Simulation summary

When beryllium-doped GaAs with a dopant concentration of 10^20.6 cm⁻³, grown at 1000 °C and anion share 0.67 is calculated with HSE (33% exact exchange) with charged-cell correction, the EA − EV is 0.0205 eV.
When B-tantala (space group C2/c) is calculated with DD-r²SCANH with spin-orbit coupling, the DD-r²SCANH Eg(min. direct) − Eg(fundamental) is 0.22 eV.
We ran VASP (PBEsol with hybrid band edges) on the 4H polytype of SiC containing 10^17.5 Al atoms/cm³ and 10^17.2 Sn atoms/cm³ as dopants after growth at 1950 °C in a 10^−1 bar hydrogen ambient with anion share 1 (remark: hydrogen from H2 or its compound with the anion, whichever gives it the lower chemical potential) and found that its decimal logarithm of the hole number density per cubic centimetre is 15.55, its EA − EV is 0.354 eV and its supersaturation (μ − μ_sat) is -0.00235 eV.
We ran PBEsol on MnP-type tungsten phosphide and found that its magnetization M is 0.00 μB/atom.
We ran r²SCAN on SrCa₃O₄ (space group R3̄m) and found that its cell volume per atom is 14.6 Å³ per atom.
We ran r²SCAN+rVV10 on ThTiF₈ (space group Amm2) and found that its cell volume per atom is 15.5 Å³ per atom.
When the B2 VRu (110) surface is calculated with r²SCAN+rVV10, the surface energy is 2.95 J/m2.
We ran r²SCAN on the PrCuSi (0001) surface (space group P6₃/mmc) and found that its surface energy is 1.68 J/m2.
We ran r²SCAN+U on Mg₂MnSbO₆ (space group P1) and found that its cell volume per atom is 10.7 Å³ per atom.
We ran r²SCAN+rVV10 on orthorhombic antimony triselenide and found that its enthalpy of formation is -0.29 eV atom⁻¹. Experiment gives it a formation enthalpy of -30.5 kcal/mol (298 K, high-temperature calorimetry).
When the (110) surface of IrB3S3 (space group Cmc21) is calculated with r²SCAN, the surface energy is 1.01 J/m2.
When the Y₂Pt₂Pb (001) surface (space group P4/mbm) is calculated with RPBE, the adsorption energy of atomic carbon at the GGA-RPBE level is 2.30 eV.